Calculated properties

According to HSE06, Ir1 Pt2 Ti1 (P4/mmm, tetragonal) has a density of states within about 0.4 eV of the Fermi level of 0.411 states/eV per atom. According to WC, a Hf-on-Cu substitution in B2 PdCu (1/16 substitution) has a density of states within about 0.4 eV of the Fermi level of 0.535 states/eV per atom. According to r²SCAN, a Sb-on-Si substitution (site 5 of 10) in C1 Si5 (Cm, monoclinic) (5% Sb substitution) has a density of states within about 0.4 eV of the Fermi level of 0.083 states/eV per atom. According to MS1, TiVC (I-4m2) has a density of states within about 0.4 eV of the Fermi level of 0.578 states/eV per atom. At the mBEEF level, Ga5 In1 Sr5 (P-6m2, hexagonal) shows a density of states within about 0.4 eV of the Fermi level of 0.518 states/eV per atom. At the mBEEF level, a Sb-on-Au substitution in Au3 Cu1 (Pm-3m, cubic) (1/24 substitution) (remark: doubtful) shows a density of states within about 0.4 eV of the Fermi level of 0.314 states/eV per atom. At the r²SCAN level, Hf2Mo2C3Si (P3m1) shows a density of states within about 0.4 eV of the Fermi level of 0.409 states/eV per atom. According to r²SCAN, a neutral missing Al atom (4-fold site) in Al3 Au4 Ge1 Sr2 (P-4m2, tetragonal) (40 atoms per supercell) has a density of states within about 0.4 eV of the Fermi level of 0.387 states/eV per atom. At the LDA level, Mg substituting for In (next to 5 Te) in In4SSe2Te3 (Cm) (1 in 12) shows a density of states within about 0.4 eV of the Fermi level of 0.280 states/eV per atom. At the vdW-DF-cx level, a Hf-on-Ti substitution in In1 Ir2 Ti1 (I4/mmm, tetragonal) (12.5% Hf substitution) shows a density of states within about 0.4 eV of the Fermi level of 0.308 states/eV per atom. According to r²SCAN, neutral Nb on the vanadium site in Hf1 N4 Nb2 V1 (P3m1, trigonal) (32 atoms per supercell) has a density of states within about 0.4 eV of the Fermi level of 0.276 states/eV per atom. At the BEEF-vdW level, a neutral Sn interstitial in Ag4GaSn (C2/m) (24-atom cell) shows a density of states within about 0.4 eV of the Fermi level of 0.289 states/eV per atom.